First-principles data

With HSE06, we obtain for substitutional vanadium on the silicon site neighboring substitutional boron on the silicon site in 4H-SiC (P6_3mc) (4H polytype, charge -1, spin 1/2, on the hexagonal site of Si and the quasi-cubic site of Si, about C1 symmetry, nucleus: C with 3 Si at 1.87 to 1.88 Å and 1 V at 2.02 Å, 2.02 Å from the atom with the most spin) a ¹³C hyperfine A-tensor eigenvalue closest to zero of -18.2 MHz, an intermediate-magnitude principal value of the ¹³C hyperfine tensor of -19.9 MHz, a ¹³C hyperfine principal value Azz (largest in magnitude) of -21.5 MHz and a core-polarization contribution to the ¹³C isotropic hyperfine coupling constant of 2.88 MHz.
With ωB97X-D3(BJ), we obtain for the gas-phase ligand-exchange reaction NbBr5 + SiH2Cl2 → NbHBr4 + SiHBrCl2 a bond length r(Nb–Br) (reactant 1, reacting bond) of 2.45 angstrom, a Mayer bond order (MBO) of the reactive Nb–Br bond in the first reactant of 1.16, an atomic charge of Nb in the first reactant from Hirshfeld population analysis of 0.61 e, a d(Si–H) of the reacting bond in the second reactant of 1.47 angstrom, a Mayer bond order of the second reactant's reacting silicon–hydrogen bond of 0.94 and a Hirshfeld charge on Si in the second reactant of 0.35 e.
Calculations on Fe on Hf's site in HfZrO4 (Pc) (net spin 4 μB at charge +2 and 5 μB at charge +1, in a metastable form at charge +2) with HISS (remark: the same atoms are lower as another defect; may be a broken-symmetry spin state; the spin is unsure; the host itself traps this carrier about as well; this method missed its lab check) yield a (+/2+) double donor level above the valence band of 0.87 eV and a (+/2+) double donor level below the conduction band of 5.62 eV.
With HSE06 on r²SCAN geometries, we obtain for an O atom (bonded to 4 Zn; 3.47 Å from the defect) at an O vacancy (charge 0; the missing O was bonded to 3 Zn; nearest metals Zn at 1.6 Å, Zn at 1.7 Å, Zn at 2.1 Å, Zn at 3.0 Å and Zn at 3.0 Å) in amorphous InGaZnO_x (In/Ga/Zn molar ratio 1/1/4) (remark: such values missed their lab check; a learned potential made the glass) a ¹⁷O quadrupole coupling C_Q (eQV_zz/h) of 1.67 MHz.
With r²SCAN molecular dynamics, we obtain for one impact of a neutral 25 eV Kr atom on rearranged form of amorphous SiO2 with F (incident along the normal, on a line that passes 0.56 Å from F 1.4 Å below the top and 0.92 Å from Si 2.3 Å below the top, slab at 0 K, depths below the host's highest atom, negative above it) (remark: the slab is thin for this impact; one trajectory, not a mean; a learned potential made the glass) a projectile depth d(t = 1.3 fs) of -1.95 angstrom, a projectile depth d(t = 9.8 fs) of -1.30 angstrom, a projectile depth d(t = 18.5 fs) of -0.65 angstrom, a projectile depth d(t = 28 fs) of -0.01 angstrom, a projectile depth d(t = 41.2 fs) of 0.65 angstrom and a projectile depth d(t = 57.6 fs) of 1.25 angstrom.
Calculations on one impact of a neutral 25 eV Ar atom on chlorinated monoclinic HfO2(-111) (2.3 terminal Cl nm⁻², 6.9 bridging Cl nm⁻²) (incident along the normal, aimed at a point 0.1 Å from the middle of the widest gap between the top atoms, on a line that passes 0.14 Å from O 0.6 Å below the top and 1.89 Å from Hf 0.1 Å below the top, slab at 0 K) with r²SCAN molecular dynamics (remark: the total energy wasn't well conserved; one trajectory, not a mean) yield a kinetic energy of the remaining atoms at the end of the simulation (555 fs) of 5.67 eV, an increase in potential energy at the end of the 555 fs run of 8.29 eV and an energy lost to the surrounding solid (modeled as damping) by the end of the simulation at 555 fs of 9.54 eV.
Calculations on BeSe (F-43m) (in shear on (111) along [-1-12], other stresses relaxed) with HSE06 on r²SCAN geometries (remark: the same calculation in r2SCAN missed its lab check) yield a theoretical strength in shear τth (estimated at the strain of the r²SCAN stress peak) of 14.6 GPa.
Calculations on the reaction NH2* + H2O2 → OOH* + NH3 (surface group's replacement) on (10-10)-oriented AlN functionalized with a single NH2 at every surface Al site and a single H at every surface N site (0.93 nm² cell) with transition-state theory on rev-vdW-DF2//r²SCAN+rVV10 (remark: not checked against measurements; other bonds change too) yield a common logarithm of the rate coefficient in s⁻¹ for reaction from the adsorbed state at T = 300 °C of 5.3 and a common logarithm of the rate coefficient in s⁻¹ for reaction from the adsorbed state at T = 400 °C of 6.2.
With LAK on r²SCAN geometries, we obtain for a Ga atom (bonded to 6 O; to 5 O without the defect; 3.78 Å from the defect) at an O vacancy (charge +2; the missing O was bonded to 3 Ga; nearest metals Ga at 1.9 Å, Ga at 2.4 Å, Ga at 2.7 Å, Ga at 3.0 Å and Ga at 3.2 Å) in non-crystalline Ga2O3 (remark: such values missed their lab check; a learned potential made the glass) a quadrupole interaction constant C_Q of the ⁷¹Ga nucleus of 15.1 MHz.
Calculations on the gas-phase ligand exchange Rh(EtCp)(chd) + AlCl3 → Rh(chd)Cl + Al(EtCp)Cl2 (chd: 1,3-cyclohexadiene) with transition-state theory with Eckart tunneling on r²SCAN-D4//ωB97X-D3(BJ) (remark: not checked against measurements; in ωB97M-V at 300 °C it's limited by the products' separation, so only an upper bound; overstated, as the saddle lies below the reactants) yield a log10 of the high-pressure-limit rate constant (cm³ molecule⁻¹ s⁻¹) at 100 °C of -26.4, a log10 of the high-pressure-limit rate constant (cm³ molecule⁻¹ s⁻¹) at 200 °C of -22.5, a log10 of the high-pressure-limit rate constant (cm³ molecule⁻¹ s⁻¹) at 300 °C of -20.0 and a log10 of the high-pressure-limit rate constant (cm³ molecule⁻¹ s⁻¹) at 400 °C of -18.3.
With HSE06, we obtain for the hafnium-fluorine pair (Hf_Ge–F_O) in alpha-quartz GeO2 (charge 0, spin 1/2, about C1 symmetry, nucleus: Ge with 3 O at 1.75 to 1.77 Å, with the most spin) (remark: this charge is never the stable one) a Voronoi spin population of the atom of 0.467 electrons, a s-orbital spin population in the atom's PAW sphere of 0.153 electrons, a p-orbital spin population in the atom's PAW sphere of 0.155 electrons and an atomic d spin population ρd (PAW sphere) of 0.013 electrons.
With harmonic transition-state theory on RPBE//rev-vdW-DF2, we obtain for the reaction Al(EtCp)Cl2* → AlCl2* + (EtCp)* on Al/Ru-terminated RuAl(110) (remark: an adsorbate's ring lies on the surface, and has nearly left its metal) a log₁₀ of the forward rate constant kf (s⁻¹) at 200 °C of 10.8, a log₁₀ of the forward rate constant kf (s⁻¹) at 300 °C of 11.3 and a log₁₀ of the forward rate constant kf (s⁻¹) at 400 °C of 11.7.
With detailed balance with unit sticking on RPBE//rev-vdW-DF2, we obtain for Al(CH3)Cl2 adsorbed on the Rh(100) surface (remark: the same calculation in rev-vdW-DF2 missed its lab check on binding energies; some starts fell apart, so it may be short-lived) a log10 of the desorption rate constant in s⁻¹ at 200 °C of 6.3, a log10 of the desorption rate constant in s⁻¹ at 300 °C of 8.1 and a log10 of the desorption rate constant in s⁻¹ at 400 °C of 9.4.
With binary-encounter-Bethe (BEB) theory on G0W0 levels//ωB97X-D3(BJ), we obtain for gaseous n-C3F7OCF=CF2 (name: perfluoro(propyl vinyl ether)) (remark: not checked against measurements) a total cross section for ionization by electron impact at 12 eV of 0.0977 Å², a total cross section for ionization by electron impact at 15 eV of 0.383 Å², a total cross section for ionization by electron impact at 20 eV of 2.25 Å², a total cross section for ionization by electron impact at 30 eV of 8.04 Å², a total cross section for ionization by electron impact at 50 eV of 15.1 Å² and a total cross section for ionization by electron impact at 70 eV of 18.3 Å².
Calculations on cleavage through a sheet of Cu on Ir sites in the (111) plane of Ir (Fm-3m) (3.91 Cu per nm² or 1 per 4 primitive cells of the plane, neutral cell, cut between atomic planes 2.22 Å apart) with r²SCAN yield an unrelaxed E_sep (opening δ = 0.25 Å) of 0.520 J m⁻², an unrelaxed E_sep (opening δ = 0.45 Å) of 1.285 J m⁻², an unrelaxed E_sep (opening δ = 0.65 Å) of 2.067 J m⁻², an unrelaxed E_sep (opening δ = 0.9 Å) of 2.906 J m⁻², an unrelaxed E_sep (opening δ = 1.4 Å) of 4.006 J m⁻² and an unrelaxed E_sep (opening δ = 2.2 Å) of 4.720 J m⁻².
With r²SCAN on HSE06 geometries, we obtain for Nb on Sn's site next to a vacancy of Sn in rutile SnO2 (P42/mnm) (charge -2, spin 1/2, about C1 symmetry, nucleus: Sn with 6 O at 2.04 to 2.08 Å, 3.98 Å from the atom with the most spin) a Voronoi spin population of the atom of -0.001 electrons.
Calculations on substitutional vanadium on the hafnium site in zircon-type HfSiO4 (net spin 0 μB at charge +1 and 1 μB at charge 0) with HSE06 (remark: such energies were too low in their lab check) yield a vertical PL energy, conduction band electron captured by the defect at q = +1 of 5.23 eV, an optical ionization energy (vertical) for electron detrapping from charge 0 of 6.92 eV, a vertical transition energy for radiative hole capture, initial charge state 0 of 0.33 eV and a vertical photoionisation energy for hole release from charge state +1 of 2.01 eV.
Calculations on non-polar orthorhombic (Pbcn) HfO2 with Ti on 12.5% of the cation sites (clamped to the polar phase's (001) plane at 0% biaxial strain, in its own lowest orientation, one quasi-random Hf28Ti4O64 cell) with r²SCAN+rVV10 yield an effective coordination number (ECN) of Ti of 5.6, a mean bond length around Ti of 1.979 angstrom, an effective coordination number (ECN) of Hf of 5.9, a mean bond length around Hf of 2.090 angstrom, an effective coordination number (ECN) of O of 2.9 and a mean bond length around O of 2.073 angstrom.
Calculations on Ti interstitial in carbon-doped oxide (SiCOH) with CH3:Si = 2:3 (charge +1, mean over cells) with r²SCAN (remark: not checked against measurements; the glass is a bond-switching model; an electronic state is unsure; a lower path may be missing) yield a barrier to diffuse 10 Å from its lowest-energy site of 2.50 eV.
Calculations on solid Pb(C9H10NS2)2 (C9H10NS2 has SMILES CN(Cc1ccccc1)C(=S)[S-]) (molecular crystal, space group P2/c, 2 formula units per primitive cell) with rev-vdW-DF2 (remark: this method missed its lab check on differences between like compounds; probably too high, as the crystal has no thermal expansion or disorder) yield a ΔS_subl (T = 298 K, P = 1 bar) of 283 J/(mol K).
Calculations on the band of the N-C stretch of CH2 bonded to C and N (mixed with the N-C stretch of CH3 bonded to N; the lower in wavenumber of 2 such; one mode per cell) at the reacting site after the step Ge-H* + Hf(NEtMe)4 → Ge-Hf(NEtMe)3* + HNEtMe on hydrogen-terminated germanium (100)-(2×1) with one hydrogen atom at each end of every dimer (1.3 nm² cell) with r²SCAN+rVV10 (remark: the product may have lower forms) yield a ⟨d⟩ of the stretching bonds of 1.454 angstrom, a bond-parallel Cartesian force constant k∥ between the two bonded atoms of 19.2 eV/Å² and a relative contribution of the named vibration to the band of 40 %.
With r²SCAN+rVV10, we obtain for a potassium interstitial defect in In3AlAs4 (P-43m) (an ordered alloy) a Bader charge on K for defect charge state q = +1 of 0.62 e.
Calculations on the gas-phase reaction CF2C(OH)CHC(CF3)OH → CF2CCHC(CF3)O + H2O with transition-state theory on ωB97M(2)//PBE0-D3(BJ) with Lindemann falloff (remark: the same calculation in ωB97M-V missed its lab check on main-group rates) yield a log10(k_uni/s⁻¹) at 300 °C, 100 Pa N2 buffer gas of -3.6.
Calculations on an As vacancy near the interface of Al2O3 on As-terminated GaAs(001) (3.6 Å into the GaAs from interface 1, the upper As-terminated (001) face of GaAs against Al2O3, at a site bonded to 4 Ga) with TASK (remark: one site in one model; a metastable level in HSE06; the same calculation in HSE06 missed its lab check) yield a +3/+2 trap level above the GaAs valence band edge of 0.00 eV.